DFT (r2SCAN) gives an O atom (bonded to 1 In and 3 Zn; 3.31 Å from the defect) at an O vacancy (charge 0; the missing O was bonded to 2 In and 1 Ga; nearest metals Ga at 1.7 Å, In at 2.0 Å, In at 2.5 Å, Zn at 2.9 Å and In at 3.0 Å) in amorphous InGaZnO4 quenched at 270 K/ps (remark: such values missed their lab check; a learned potential made the glass) a NQCC C_Q for ¹⁷O of 1.92 MHz and an asymmetry parameter η of the electric field gradient tensor of 0.88.